compound, symmetry, system, method, work function φ [eV]
ScTi3, Pmmn, "(001) surface, 5.2 Å film", GAM, 3.13